First-principles data

crystal  space group  system  method  remark  result
C7H6ClN3O4S2  P1  -  LDA  doubtful: it includes the strain energy of another functional's geometry  formation energy -0.47 eV/atom
Nb₂FeIr₃  Cmmm  -  r2SCAN  -  formation energy -0.49 eV/atom
LuHI2  P63/mmc  -0.8% uniaxial strain along [11-20]  HSE06+D3  doubtful: the cell may not be fully relaxed  volume 26.1 Å³/atom
Ga₄Al₂As₃Bi₃  P3m1  +3.6% shear strain between [11-20] and [0001]  r2SCAN  -  energy relative to the unstrained cell 3.093 meV/atom; shear stress 1.017 GPa